Calculated properties

We ran r2SCAN on rhombohedral Cr6B in R-3m and found that its maximum atomic magnetic moment μ_max is 2.14 Bohr magnetons, its saturation magnetization is 0.00 T and its absolute spin polarisation at the Fermi level is 0.00 %. We ran r2SCAN on hexagonal ZrCoNi4 in P63mc and found that its bulk modulus B is 191 GPa.